compound & case & theory & remark & result \\
\hline
amorphous In-Ga-Zn-O (In:Ga:Zn = 4:1:1) & O atom (bonded to 4 In; 3.97 Å from the defect) at interstitial H (charge +1; as a hydroxyl; nearest metals Ga at 2.6 Å, In at 2.6 Å, In at 2.8 Å, In at 3.0 Å and In at 3.3 Å) & DFT (r2SCAN) & such values missed their lab check; a learned potential made the glass; the structure isn't a minimum in HSE06; includes a lasting rearrangement of the glass & quadrupole coupling C_Q of ¹⁷O 2.28 MHz; field-gradient asymmetry η 0.69 \\
amorphous In-Ga-Zn-O (In:Ga:Zn = 1:2:1) & O atom (bonded to 2 Ga and 1 Zn; 3.94 Å from the defect) at an O vacancy holding two H (charge +2; as one H on metal and a hydroxyl; the missing O was bonded to 2 Ga and 1 Zn; nearest metals Ga at 1.6 Å, Zn at 2.7 Å, Ga at 2.8 Å, Ga at 2.8 Å and Ga at 3.1 Å) & DFT (r2SCAN) & such values missed their lab check; a learned potential made the glass & quadrupole coupling C_Q of ¹⁷O 4.39 MHz; field-gradient asymmetry η 0.71 \\
amorphous GaZnO_x (Ga/Zn = 1/2) & O atom (bonded to 4 Zn at 1.87 to 2.06 Å), quenched structure 4, no defects & LAK on r2SCAN geometries & such values missed their lab check; a learned potential made the glass & quadrupole coupling C_Q of ¹⁷O -2.59 MHz \\
amorphous GaZnO_x (Ga/Zn = 2/1) & O atom (bonded to 2 Ga and 2 Zn; 3.78 Å from the defect) at an O vacancy (charge 0; the missing O was bonded to 2 Ga and 1 Zn; nearest metals Ga at 1.4 Å, Zn at 1.7 Å, Ga at 1.8 Å, Zn at 3.3 Å and Ga at 3.5 Å) & DFT (r2SCAN) & such values missed their lab check; a learned potential made the glass & quadrupole coupling C_Q of ¹⁷O -2.69 MHz; field-gradient asymmetry η 0.75 \\